DFT results

LAK + Boltzmann transport with a constant mean free path predicts that tetragonal SnNi2Hf2 (P42/mnm, No. 136) (structure optimized with r2SCAN) (remark: not checked against measurements) has a transverse orbital magnetoresistance Δρ/ρ (averaged over three axes, with field times mean free path at 100 T nm) of 2.1 %, a transverse orbital magnetoresistance Δρ/ρ (averaged over three axes, with field times mean free path at 1000 T nm) of 62 %, a longitudinal orbital magnetoresistance Δρ/ρ (averaged over three axes, with field times mean free path at 100 T nm) of 0.73 % and a longitudinal orbital magnetoresistance Δρ/ρ (averaged over three axes, with field times mean free path at 1000 T nm) of 17 %.

DD-r²SCAN gives a vacancy on the Ga sublattice in zinc-blende GaAs (lowest-energy configuration for each charge state) a relaxation volume (charge -2, Fermi level at the valence band top) of -12.5 Å³, a relaxation volume (charge -2, Fermi level at the conduction band bottom) of -49.0 Å³, a slope of the formation energy with tensile biaxial strain in the (001) plane (charge -2, Fermi level at the valence band top) of 67 meV/%, a slope of the formation energy with tensile strain under uniaxial stress along [110] (charge -2, Fermi level at the valence band top, minimum over orientations) of 12 meV/% and a slope of the formation energy with tensile strain under uniaxial stress along [110] (charge -2, Fermi level at the valence band top, maximum over orientations) of 53 meV/%.

DFT-r2SCAN predicts that Li on In's site in zinc-blende InAs (F-43m) (charge -2) (remark: the host's gap nearly or wholly closes in this functional) has a stretching force constant between Li and As (the 4 nearest As) of 2.5 eV/Å².

ωB97M-V without VV10//ωB97X-D3(BJ) gives gaseous PH2(vinyl) (name: vinylphosphine) (remark: not checked against measurements) a mean static electronic polarizability of 8.07 Å³.

PBEsol on r²SCAN+rVV10 geometries gives a Pbcn GeO2 (001) slab model (α-PbO2 prototype, 3 cation layers, no substrate) (indices based on a 4.3 × 5.3 × 4.8 Å unit cell, bare surfaces) (remark: not checked against measurements) an energy of the crystal that it was cut from relative to the bulk rutile (P42/mnm) phase of 98.0 meV per cation.

r²SCAN on r²SCAN+rVV10 geometries gives an O atom (in a molecule with no bond to the surface; bonded to H and S; donating an H bond to O) of intact adsorbed MeSO3H on amorphous SiO2 with 4.1 Si-CH3 groups/nm² (areal coverage of 0.69 per square nanometer) (remark: one small patch, and a learned potential made the glass) a Bader charge of O (ground state) of -1.31 e, a Bader charge of O (with the core hole, counting its charge) of -0.96 e and an adsorbate's gain of Bader electrons with the core hole (which overstates the charge transfer) of 0.10.

HSE06 on r²SCAN geometries predicts that a Zn atom (bonded to 4 O at 1.88 to 2.01 Å) in a-InGaZnO (In:Ga:Zn = 2:2:1) (undefected host, quenched structure no. 6) (remark: such values missed their lab check; a learned potential made the glass) has a quadrupole coupling C_Q of ⁶⁷Zn of 13.7 MHz.

DFT-HSE06 gives Al substitutional at the Hf site of freestanding single-layer 1T-HfS2 (remark: such sites, shapes and spins missed their lab check) a net spin moment (charge 0) of 1 μB, a distance from the Al atom to its nearest neighbour, S (charge 0) of 2.36 Å, a Bader charge of the Al atom (charge 0) of 2.36 e, a net spin moment (charge -1) of 0.0 μB, a distance from the Al atom to its nearest neighbour, S (charge -1) of 2.46 Å and a Bader charge of the Al atom (charge -1) of 2.36 e.

r²SCAN on r²SCAN+rVV10 geometries gives a C atom (bonded to H and 2 C, and to 2 Mo of the surface) of intact adsorbed MgCp2 on Mo(110)-(2×1) with 0.5 ML of O in threefold hollow sites (areal coverage of 0.89 per square nanometer) (remark: partly dissociated, with a bond stretched by over 18%) a Bader charge of C (ground state) of -0.33 e, a Bader charge of C (with the core hole, counting its charge) of -1.25 e and an adsorbate's gain of Bader electrons with the core hole (which overstates the charge transfer) of 0.63.

r²SCAN+rVV10 gives the reaction O-H* + hexyne → O-(hexyne·H)* (hexyne = 3-hexyne) on hydroxylated m-ZrO2(-111) with 4.5 × 10¹⁴ bridging OH/cm² (surface cell area 1.33 nm²) (remark: this method missed its lab check on barriers; a lower path may exist) an activation barrier (from the adsorbed state) of 1.13 eV and a transition-state energy (relative to the separated reactants) of 0.32 eV.

DFT (LDA) gives monoclinic HfO2, space group P21/c, with Ti substituted on 6.25% of the cation sublattice (epitaxially strained to the (001) plane of the polar phase at +3% biaxial strain, in its own lowest-energy orientation, single Hf30Ti2O64 SQS) (remark: not checked against measurements) a mean static permittivity (at fixed strain) of 18.8, a static permittivity normal to the film (at fixed strain, with its long axis in the film's plane and its twofold axis in the film's plane) of 21.3, a mean optical permittivity of 5.10, a lowest principal static permittivity (at fixed strain) of 15.6, a middle principal static permittivity (at fixed strain) of 19.3 and a highest principal static permittivity (at fixed strain) of 21.4.

scalar-relativistic r²SCAN predicts that an isolated pair of neutral Rh and Ba atoms (lowest electronic state found, positive if the Ba end is positive) has a dipole moment (1.4 Å apart) of 4.78 D, a dipole moment (1.5 Å apart) of 5.20 D, a dipole moment (1.6 Å apart) of 5.48 D, a dipole moment (1.8 Å apart) of 5.65 D, a dipole moment (2 Å apart) of 5.46 D and a dipole moment (2.2 Å apart) of 5.17 D.